[r2SCAN] orthorhombic V₂MoCr₃ (Cmmm): V 3d PDOS at E_F (states/eV/V atom) = 0.83, Mo 4d PDOS at E_F (states/eV/Mo atom) = 0.35, Cr 3d PDOS at E_F (states/eV/Cr atom) = 0.52